First-principles data

low-density amorphous InGaZnO4 (5.53 g/cm³), O atom (of a hydroxyl; neighbours In at 2.10 Å (which has 6 O), In at 2.23 Å (4 O); H at 0.974 Å; 0.97 Å from the defect) at interstitial H (charge -1; as a hydroxyl; nearest metals In at 2.6 Å, In at 2.7 Å, In at 2.9 Å, Ga at 3.1 Å and In at 3.3 Å) / DFT (r2SCAN) (remark: such values missed their lab check; a learned potential made the glass; metals trap two of the electrons, and in HSE06 such forms are almost never as stable as charge +1; the sign means little, as η is near 1) / C_Q (e²qQ/h) of ¹⁷O: -5.68 MHz / quadrupolar asymmetry: 0.98
a-In–Ga–Zn–O with cation ratio In:Ga:Zn = 3:1:2, O atom (bonded to 3 In and 1 Zn; 3.64 Å from the defect) at an O vacancy (charge +2; the missing O was bonded to 2 In and 1 Zn; nearest metals Zn at 2.0 Å, In at 2.3 Å, In at 2.6 Å, Ga at 3.2 Å and Zn at 3.3 Å) / LAK on r2SCAN geometries (remark: such values missed their lab check; a learned potential made the glass) / C_Q (e²qQ/h) of ¹⁷O: -1.81 MHz
amorphous In-Ga-O with In:Ga = 1:1, O atom (bonded to 2 In and 2 Ga; 3.17 Å from the defect) at an O vacancy holding one H (charge -1; as H on metal; the missing O was bonded to 3 In and 1 Ga; nearest metals Ga at 1.7 Å, In at 1.8 Å, In at 2.5 Å, Ga at 3.6 Å and Ga at 3.7 Å) / HSE06 on r2SCAN geometries (remark: such values missed their lab check; a learned potential made the glass; metals trap two of the electrons, and in HSE06 such forms are almost never as stable as charge +1) / C_Q (e²qQ/h) of ¹⁷O: 2.35 MHz
a-In–Ga–Zn–O with cation ratio In:Ga:Zn = 2:1:1, O atom (bonded to 2 In and 1 Ga; 3.47 Å from the defect) at interstitial H (charge -1; as H on metal; nearest metals Zn at 1.6 Å, Zn at 1.7 Å, In at 2.6 Å, Ga at 2.9 Å and Zn at 3.2 Å) / LAK on r2SCAN geometries (remark: such values missed their lab check; a learned potential made the glass; usually not the lowest form at this charge; includes a lasting rearrangement of the glass) / C_Q (e²qQ/h) of ¹⁷O: 5.18 MHz
a-In–Ga–Zn–O with cation ratio In:Ga:Zn = 2:2:1, O atom (bonded to 1 In and 2 Ga at 1.86 to 2.07 Å), defect-free, quenched sample 4 / LAK on r2SCAN geometries (remark: such values missed their lab check; a learned potential made the glass) / C_Q (e²qQ/h) of ¹⁷O: 3.44 MHz
a-In–Ga–Zn–O with cation ratio In:Ga:Zn = 5:1:6, O atom (bonded to 3 In and 1 Zn; 2.58 Å from the defect) at an O vacancy holding two H (charge +2; as one H on metal and a hydroxyl; the missing O was bonded to 1 In, 1 Ga and 1 Zn; nearest metals Zn at 1.7 Å, Ga at 2.0 Å, In at 2.8 Å, Zn at 3.3 Å and Zn at 3.3 Å) / HSE06 on r2SCAN geometries (remark: such values missed their lab check; a learned potential made the glass; the sign means little, as η is near 1) / C_Q (e²qQ/h) of ¹⁷O: 1.18 MHz